Computed values

| Formula | Symmetry | Case | Theory | Result |
|---|---|---|---|---|
| Bi2 Ca1 Se4 | R-3m, rhombohedral | (0001) surface | r2SCAN+rVV10 | semilocal electron affinity χ = E_vac − E_C 4.78 eV; ionization energy (IE) calculated with a semilocal XC functional 5.72 eV |
| Ag1 Cu1 Hg1 Se4 Si1 | I-4, tetragonal | F_i center | the study of a defect (r2SCAN, against HSE06's band edges) | ΔE_f of the defect at midgap under optimal growth conditions for its formation 1.78 eV; midgap interstitial formation energy E_form relative to the elemental phase -2.29 eV |